DFT results

1. product-side complex on the gas-phase pathway from MoOF4 + SiCl(OSiH3)3 to MoOClF3 + SiF(OSiH3)3, singlet; second reactant: a molecular model of a chloride; surface modeled: silica: PW6B95-D3(BJ)//ωB97X-D3(BJ) (remark: not checked against measurements) enthalpy minus the summed enthalpies of the isolated reactants, all at 298 K -89.3 kJ mol⁻¹
2. pre-reaction complex of the gas-phase protolysis SiH3N(CH3)2 + HCl → SiH2ClN(CH3)2 + H2, spin multiplicity 1: r2SCAN-D4//ωB97X-D3(BJ) (remark: not checked against measurements) enthalpy minus the summed enthalpies of the isolated reactants, all at 298 K -41.1 kJ mol⁻¹
3. the product complex of the gas-phase protolysis Pt(CH2CHCH2)2 + N2H4 → Pt(CH2CHCH2)(NH2NH) + CH3CHCH2, singlet: PW6B95-D3(BJ)//ωB97X-D3(BJ) (remark: not checked against measurements) enthalpy minus the summed enthalpies of the isolated reactants, all at 298 K 7.4 kJ mol⁻¹
4. reactant complex of the gas-phase reaction Ru(tmm)(CO)2 + Si(CH3)(OSiH3)3 → Ru(Si(OSiH3)3)(CH3)(tmm)(CO)2, singlet; second reactant: a molecular model of a methyl; surface modeled: a low-k organosilicate; tmm: trimethylenemethane: PBE0-D3(BJ)//ωB97X-D3(BJ) (remark: not checked against measurements) enthalpy minus the summed enthalpies of the isolated reactants, all at 298 K -136.8 kJ mol⁻¹